DFT results

## an O vacancy with added N near the interface of amorphous HfO2 on amorphous InGaZn4O7, 1.0 Å into the amorphous HfO2 from interface 1
HSE06 results
remark: one site in one model; a nearby site is lower; a lower state of another sort isn't counted; includes a wider rearrangement of the stack; this method missed its lab check
Et − Ev (+3/+2), a-InGaZn4O7: 1.33 eV

## complex of one oxygen vacancy and 2 hydrogen atoms near the a-Al2O3/a-InGaZn4O7 interface, a-Al2O3 side of interface 1, d = 0.1 Å
HSE06 results
remark: one site in one model; the passivant doesn't stay bonded at the defect; this method missed its lab check
Et − Ev (+4/+2), a-InGaZn4O7: 1.70 eV